Calculations on the band of the bend of SiH bonded to Si (mixed with the bend of SiH bonded to three Si; one mode per cell) at the reacting site after the step SiH2CH3* → SiH* + CH4(g) (at two bonded surface atoms (Si-SiH2CH3 and Si-H)) on otherwise hydrogen-terminated Si(110) surface (simulation cell of 1.3 nm²) with r²SCAN+rVV10 (remark: not checked against measurements; this method's intensities are noisy on Si and Ge, and weak ones by twofold or more; the product may have lower forms) yield an absolute IR intensity A per cell (E-field perpendicular to the surface) of 0.3 km/mol.